{"compound": "B1 Ga1 Mo1", "space_group": "No. 63", "method": "r2SCAN", "theoretical band-gap energy [eV]": 0.00}
{"compound": "K3Na3ZnF8", "space_group": "R-3m", "method": "r2SCAN", "theoretical band-gap energy [eV]": 5.58}
{"compound": "MgRu4Sn6", "space_group": "I-42m", "method": "r2SCAN", "ρλ figure of merit along the worst transport axis [×10⁻¹⁶ Ω m²]": 90.1}
{"compound": "Ca2 La1 O6 Pt1", "space_group": "No. 14", "method": "r2SCAN", "average Bader volume of Ca [Å^3]": 12.2, "average Bader volume of La [Å^3]": 18.0, "average Bader volume of Pt [Å^3]": 11.8, "average Bader volume of O [Å^3]": 13.8}
{"compound": "Ba3CuRu2O9", "space_group": "C2/m", "method": "r2SCAN", "rigidity modulus [GPa]": 71.9, "Young modulus [GPa]": 185, "Poisson's ratio ν": 0.28, "density ρ [g/cc]": 6.95, "bulk modulus B [GPa]": 138, "elastic anisotropy index Aᵁ": 0.46}
{"compound": "C7H11NOS", "space_group": "No. 2", "method": "r²SCAN+rVV10", "effective mass of holes in the a direction [m_e]": 2.3, "hole effective mass m_h* at 11° from [010] [m_e]": 30}
{"compound": "As2 Mn1 Te4", "space_group": "No. 12", "method": "r²SCAN+rVV10 shifted to the HSE06 gap", "theoretical absorption edge offset above E_g [eV]": 0.33, "lowest photon energy with direct absorption coefficient α_dir ≥ 10 μm⁻¹ [eV]": 1.38, "coefficient of direct absorption for 589 nm light [per μm]": 59, "maximum theoretical PV efficiency for a 0.5-micrometer-thick absorber (direct absorption only) [%]": 21.4}
{"compound": "Ba1 S4 Th1 Tl2", "space_group": "No. 10", "method": "r²SCAN+rVV10 shifted to the HSE06 gap", "theoretical absorption edge offset above E_g [eV]": 0.48, "lowest photon energy with direct absorption coefficient α_dir ≥ 10 μm⁻¹ [eV]": 3.49, "coefficient of direct absorption for 589 nm light [per μm]": 0.00, "maximum theoretical PV efficiency for a 0.5-micrometer-thick absorber (direct absorption only) [%]": 8.5}
{"compound": "P2 Pa1", "space_group": "No. 129", "method": "r2SCAN", "remark": "metallic, and in good metals electrons carry most of the heat", "Pugh's ratio B/G": 1.92, "v_l [km/s]": 5.14, "shear wave velocity [km/s]": 2.85, "mean sound speed [km/s]": 3.17, "Debye temperature θ_D [K]": 351, "κ_ph,min [W/m-K]": 0.83}
{"compound": "C1 Sc2 Sn1", "space_group": "No. 166", "method": "r2SCAN", "optical dielectric constant (real part, 633 nm)": -2.9, "Im(ε) at 633 nm": 17}
{"compound": "Cl6 Cr1 K1 Li1", "space_group": "No. 5", "method": "HSE06", "theoretical minimum direct band gap [eV]": 1.34}
{"compound": "Y4BiTe3", "space_group": "I4/mmm", "method": "r²SCAN+rVV10", "bulk modulus [GPa]": 67}
{"compound": "C7H6Br2N4Zn", "space_group": "No. 14", "method": "HSE06", "theoretical minimum direct band gap [eV]": 4.23, "theoretical band gap with SOC [eV]": 4.16}
{"compound": "Cr3 Ge2 Hf1", "space_group": "No. 194", "method": "r2SCAN", "atomic volume [Å^3/atom]": 15.4}
{"compound": "Al2 Cl8 Ni1", "space_group": "No. 15", "method": "r²SCAN+U+rVV10", "rigidity modulus [GPa]": 7.7, "Young modulus [GPa]": 19.2, "Poisson's ratio ν": 0.25, "density ρ [g/cc]": 2.45, "bulk modulus B [GPa]": 11.4, "elastic anisotropy index Aᵁ": 2.4}
{"compound": "Li8HfO6", "space_group": "R-3", "method": "HSE06", "theoretical minimum direct band gap [eV]": 7.42, "theoretical band gap with SOC [eV]": 7.11, "theoretical E_g^dir (with SOC) [eV]": 7.40}
{"compound": "In1 Ir5 Ta4", "space_group": "No. 47", "method": "r2SCAN", "theoretical band-gap energy [eV]": 0.00}
{"compound": "Ga3 Pd1 Pt4 Y2", "space_group": "No. 115", "method": "r2SCAN", "average Bader volume of Y [Å^3]": 15.2, "average Bader volume of Pd [Å^3]": 18.7, "average Bader volume of Pt [Å^3]": 23.1, "average Bader volume of Ga [Å^3]": 13.8}
{"compound": "marcasite-type FeP2", "space_group": "No. 58", "method": "r2SCAN", "Pugh's ratio B/G": 1.11, "v_l [km/s]": 8.94, "shear wave velocity [km/s]": 5.72, "mean sound speed [km/s]": 6.29, "Debye temperature θ_D [K]": 805, "κ_ph,min [W/m-K]": 2.1}
{"compound": "Fe1 Pd1 Si2 Y1", "space_group": "No. 119", "method": "r2SCAN", "theoretical band-gap energy [eV]": 0.00}
{"compound": "Bi1 Cu1 Sn1", "space_group": "No. 216", "method": "r2SCAN", "theoretical band-gap energy [eV]": 0.00}
{"compound": "Cs1 F8 H2 W1", "space_group": "No. 2", "method": "r²SCAN+U", "N_V (300 K) [per cm³]": 5.8e+20}
{"compound": "Ba2 Mo1 O6 Sr1", "space_group": "No. 87", "method": "HSE06", "theoretical band-gap energy [eV]": 3.62}
{"compound": "Ba1 Na2 Rb2 Sb2", "space_group": "No. 166", "method": "r²SCAN+rVV10", "formation energy from the elements [eV/atom]": -0.75}
{"compound": "PdV2O6", "space_group": "C2/m", "method": "r2SCAN", "m*_DOS (electrons) [m_e]": 2.7, "effective density of states in the conduction band at room temperature [per cm³]": 1.1e+20, "splitting between the lowest and second-lowest conduction bands [eV]": 1.04, "hole effective mass m_h* [m_e]": 4.4, "valence band DOS mass [m_e]": 7.8, "N_V (300 K) [per cm³]": 5.4e+20}
{"compound": "P1 Te2 Zr2", "space_group": "No. 166", "method": "r²SCAN+rVV10", "number of electrons in occupied 5p states per Te atom": 4.3, "occupied Te 5p band centre relative to E_F [eV]": -2.51}
{"compound": "Ag1 Ca2 Ga3", "space_group": "No. 69", "method": "r2SCAN", "N_3d(E_F) of Ca in states/(eV·Ca atom)": 0.36, "N_4d(E_F) of Ag in states/(eV·Ag atom)": 0.068, "N_4s(E_F) of Ga in states/(eV·Ga atom)": 0.021, "N_4p(E_F) of Ga in states/(eV·Ga atom)": 0.50}
{"compound": "Ir4 Ni1 Rh1", "space_group": "No. 123", "method": "r2SCAN", "theoretical band-gap energy [eV]": 0.00}
{"compound": "Al1 Co2 Hf2 Pt2 Zn1", "space_group": "No. 115", "method": "r2SCAN", "formation energy from the elements [eV/atom]": -0.77}
{"compound": "Ca1 Sn7", "space_group": "No. 225", "method": "r2SCAN", "remark": "metallic, and in good metals electrons carry most of the heat", "Pugh's ratio B/G": 2.96, "v_l [km/s]": 3.29, "shear wave velocity [km/s]": 1.59, "mean sound speed [km/s]": 1.79, "Debye temperature θ_D [K]": 177, "κ_ph,min [W/m-K]": 0.40}
{"compound": "Ag5 Sc1 Zn6", "space_group": "No. 71", "method": "r2SCAN", "rigidity modulus [GPa]": 24.8, "Young modulus [GPa]": 68.5, "Poisson's ratio ν": 0.38, "density ρ [g/cc]": 8.44, "bulk modulus B [GPa]": 97.0, "elastic anisotropy index Aᵁ": 3.1}
{"compound": "As3 La2 Mg1 Rh4", "space_group": "No. 115", "method": "r2SCAN", "remark": "metallic, and in good metals electrons carry most of the heat", "Pugh's ratio B/G": 3.10, "v_l [km/s]": 4.73, "shear wave velocity [km/s]": 2.25, "mean sound speed [km/s]": 2.53, "Debye temperature θ_D [K]": 284, "κ_ph,min [W/m-K]": 0.73}